Simulation summary

formula, system, functional, remark, result
α-PbO2-type TiO2 with 1 C for Ti in 8 formula units, stress-free, DFT (PBEsol), the same calculation in r2SCAN+rVV10 missed its lab check; these methods wrongly put other TiO2 phases below rutile; the α-PbO2-type cell's phonons weren't tested, total energy referenced to the rutile polymorph 25.8 meV per formula unit
"amorphous multicomponent oxide with In, Ga and Zn cations in a mole ratio of 3:1:1", "Ga atom (bonded to 4 O; 3.72 Å from the defect) at an O vacancy holding one H (charge +1; as H on metal; the missing O was bonded to 2 In and 2 Zn; nearest metals Zn at 1.8 Å, In at 2.2 Å, Zn at 2.6 Å, In at 3.1 Å and Ga at 3.1 Å)", LAK on r2SCAN geometries, such values missed their lab check; a learned potential made the glass, ⁷¹Ga quadrupolar coupling constant C_Q 25.7 MHz